{"compound": "ZrO2(-111) (monoclinic), fluorinated, 18.0 F per nm²", "system": "etch step HCl(g) → Cl (on 1 Zr) + H (on 1 O), with the surface's Zr-F, Zr-F and Zr-F formed, and F-Zr, Zr-F and Zr-F parted (HCl splitting its H-Cl bond, starting over Zr and O), 1.33 nm² cell", "method": "RPBE//r2SCAN+rVV10", "remark": "not checked against measurements; a higher saddle may lie on the way; the saddle covers only a later part of the step; the saddle covers only part of the step; the surface is metastable, as it has a lower form", "backward activation energy E_a,b [eV]": -0.04}
{"compound": "O vacancy near the interface of SiO2 on polar 4H-SiC surfaces", "system": "3.5 Å into the amorphous SiO2 from interface 1, the Si face, (0001), of 4H-SiC against SiO2, total charge 0, reaction: Si-Si + a free H atom → Si• + H-Si, or a bridge of H", "method": "r2SCAN+rVV10", "remark": "one path at one site in one model; the products have a lower arrangement; not checked against measurements", "energy of the transition state relative to the final state [eV]": 1.99}
{"compound": "O dangling bond (backed by two Al) near the interface of amorphous Al2O3 on monolayer MoS2", "system": "1.2 Å into the amorphous Al2O3 from interface 1, total charge 0, reaction: O-H → bare O + H on a nearby anion", "method": "HSE06+D3(BJ)", "remark": "one path at one site in one model; the end is hardly a minimum; not checked against measurements", "energy of the transition state relative to the final state [eV]": 0.03, "reaction energy [eV]": 0.10}
{"compound": "fluorinated α-Al2O3(0001) (5.1 nm⁻² terminal F, 5.1 nm⁻² bridging F)", "system": "etch step *AlF2 + *O + HF(g) + HF(g) → *AlF2-F + *O-H + HF(g) (HF splitting its H-F bond over AlF2 and O, with a second HF as the proton's relay), 1.37 nm² cell", "method": "rev-vdW-DF2//r2SCAN+rVV10", "remark": "not checked against measurements; a barrierless path may exist; a higher saddle may lie on the way; the molecule first splits at other atoms; the product isn't quite the equation's; the saddle covers only a later part of the step; the saddle covers only part of the step", "reverse barrier from an intermediate [eV]": 0.27}
{"compound": "otherwise H-covered Ge(001) with a (2×1) reconstruction", "system": "reaction SnH3* + H* → SnH2* + H2(g) (elimination from an adsorbed fragment; the group's H leaves with the other site's H) at the two atoms of one dimer (Ge-SnH3 and Ge-H), 2.56 nm² cell", "method": "HSE06-D3(BJ)//r2SCAN+rVV10", "remark": "not checked against measurements; the path's product lies well above the lowest", "ΔE‡_rev (adsorbed products) [eV]": 0.08}
{"compound": "SiO2/Si(001)", "system": "Si dangling bond (backed by three Si, a centre of the Pb family) near the interface, 0.9 Å into the Si from interface 1, total charge 0, reaction: Si-Cl + H2O → Si-OH + HCl", "method": "HISS", "remark": "one path at one site in one model; the climb out of an intermediate well exceeds this barrier; more than one step, with one saddle converged; the products have a lower arrangement; not checked against measurements", "energy of the transition state relative to the final state [eV]": 0.02}
{"compound": "oxygen vacancy (V_O) close to the interface between amorphous ZrO2 and amorphous Al2O3", "system": "5.4 Å into the amorphous ZrO2 from interface 1, total charge 0, reaction: the O vacancy + H2 → 2 H on its cations", "method": "r2SCAN+rVV10", "remark": "one path at one site in one model; the H2 is bound to the site; a doubtful saddle; no saddle lies above both ends; more than one step, with one saddle converged; not checked against measurements", "energy of the transition state relative to the final state [eV]": 1.60}
{"compound": "a Ga dangling bond (backed by two As and one O) near the interface of Al2O3 on cation-terminated In0.5Ga0.5As(001)", "system": "0.5 Å into the In0.5Ga0.5As from interface 2, the lower cation-terminated (001) face of In0.5Ga0.5As against Al2O3, total charge 0, reaction: Ga-F + H2O → Ga-OH + HF", "method": "HISS", "remark": "one path at one site in one model; an end point may not be fully relaxed; more than one step, with one saddle converged; the path dips below its end; not checked against measurements", "energy of the transition state relative to the final state [eV]": 0.69}
{"compound": "β-Si3N4(0001) functionalized with 6.0 NH2 and 6.0 NH per square nanometer", "system": "reaction Al-N-H* + SiH2I2 → Al-N-SiH2I* + HI (next cycle's ligand exchange; following N-H* + AlMe3 → N-AlMe2* + CH4 and then N-AlMe2* + NH3 → N-AlMe(NH2)* + CH4 and then N-AlMe(NH2)* + NH3 → N-Al(NH2)2* + CH4; the grafted Al is bonded to one N and two NH2 of the surface), 1.50 nm² cell", "method": "RPBE//r2SCAN+rVV10", "remark": "r2SCAN+rVV10 missed its lab check on barriers; a barrierless path may exist; a higher saddle may lie on the way; the saddle covers only a later part of the step; the saddle covers only part of the step", "ΔE‡_rev (adsorbed products → TS) [eV]": 0.44}
{"compound": "bare InP(110)", "system": "etch step *PH2 + *PH → *P + PH3(g) (PH3 forming from PH2 and a neighbouring PH; once the site has reacted with 3 HBr), 1.47 nm² cell", "method": "ωB97M-V//r2SCAN+rVV10", "remark": "not checked against measurements; a higher saddle may lie on the way; the initial surface may have a lower form; the reference surface relaxed to a lower form; the saddle covers only a later part of the step; the saddle covers only part of the step", "barrier for the reverse step, starting from the adsorbed products [eV]": 0.52}
{"compound": "otherwise H-covered In0.25Ga0.75N(0001)", "system": "reaction Mg(C5H5)2(g) + NH2* → NH(MgC5H5)* + C5H6(g) (exchange with a surface group; the two bonds swap partners) at a surface Ga atom, H on three top atoms in four, a neighbouring Ga bears H, 1.11 nm² cell", "method": "rev-vdW-DF2//r2SCAN+rVV10", "remark": "not checked against measurements; a barrierless path may exist; a higher saddle may lie on the way; one random arrangement of the alloy; the saddle covers only a later part of the step; the saddle covers only part of the step", "reverse barrier from an intermediate [eV]": 1.09}
{"compound": "pristine Cu(111) surface", "system": "reaction MoOCl4 → MoOCl3* + Cl* (dissociative adsorption), 0.88 nm² cell", "method": "RPBE//r2SCAN+rVV10", "remark": "r2SCAN+rVV10 missed its lab check on barriers; a higher saddle may lie on the way; the saddle covers only a later part of the step; the saddle covers only part of the step", "ΔE‡_rev [eV]": 0.07}